According to ωB97M-V//ωB97X-D3(BJ), the gas-phase dissociative electron attachment e⁻ + Hf(NCO)2 → Hf(NCO) + NCO⁻ (remark: not checked against measurements) has a thermochemical threshold energy at 0 K of 1.85 eV.
At the r2SCAN-D4//ωB97X-D3(BJ) level, the gas-phase ion-pair formation e⁻ + GeH3(NEt2) → GeH3⁻ + NEt2⁺ (rearranged) + e⁻ (remark: not checked against measurements) shows a thermochemical threshold energy at 0 K of 6.34 eV.
According to ωB97M-V//ωB97X-D3(BJ), the gas-phase dissociative ionization e⁻ + ZnMe(CH2SiMe3) → ZnMe⁺ + CH2SiMe3 + 2 e⁻ (remark: not checked against measurements) has a thermochemical threshold energy at 0 K of 10.46 eV.
According to B2GP-PLYP-D3(BJ)//ωB97X-D3(BJ), the gas-phase dissociative ionization e⁻ + 4-MeOC6H4NH2 → C7H7O (SMILES COc1cc[c]cc1) + NH2⁺ + 2 e⁻ (parent molecule: 4-methoxyaniline) (remark: this method's mean absolute error is over its lab check's limit) has a thermochemical threshold energy at 0 K of 15.49 eV.
At the B2GP-PLYP-D3(BJ)//ωB97X-D3(BJ) level, the gas-phase ion-pair formation e⁻ + SnEt2Cl → SnEt2⁺ + Cl⁻ + e⁻ (remark: not checked against measurements) shows a thermochemical threshold energy at 0 K of 6.87 eV.
According to CCSD(T)//ωB97X-D3(BJ), the gas-phase dissociative electron attachment e⁻ + BMe2I → BMeI⁻ + CH3 (remark: not checked against measurements) has a thermochemical threshold energy at 0 K of 3.27 eV.
At the B2GP-PLYP-D3(BJ)//ωB97X-D3(BJ) level, the gas-phase dissociative ionization e⁻ + RhF → Rh + F⁺ + 2 e⁻ (remark: not checked against measurements; a ground state's spin is unsure; an atom's spin-orbit lowering may be too small) shows a thermochemical threshold energy at 0 K of 21.27 eV.
According to ωB97M-V//ωB97X-D3(BJ), the gas-phase dissociative electron attachment e⁻ + RuEt(CO) → Ru(CO) + C2H5⁻ (remark: not checked against measurements) has a thermochemical threshold energy at 0 K of 2.66 eV.